crystal; system; functional; remark; result
a-InGaZnO₄ model prepared by cooling at 270 K/ps; "O atom (neighbours Ga at 1.90 Å (which has 5 O), Ga at 2.00 Å (5 O), In at 2.16 Å (4 O); 3.54 Å from the defect) at an O vacancy holding one H (charge 0; as H on metal; the missing O was bonded to 2 In and 1 Ga; nearest metals In at 2.0 Å, Zn at 2.2 Å, Zn at 2.6 Å, Zn at 2.7 Å and Ga at 2.9 Å)"; r2SCAN meta-GGA; "a learned potential made the glass; it may ionize in a larger cell"; "net s spin on the atom (in its PAW sphere) 0.007 electrons; net p spin on the atom (in its PAW sphere) 0.054 electrons"
polar orthorhombic (Pca21) HfO2 with Cd on 6.25% of the cation sites and compensating vacancies on 3.12% of the O sites; stress-free, one quasi-random Hf30Cd2O62 cell, lowest unconstrained path found for polarization reversal in 32 formula units; r2SCAN meta-GGA; not checked against measurements; switching barrier 33.7 meV per formula unit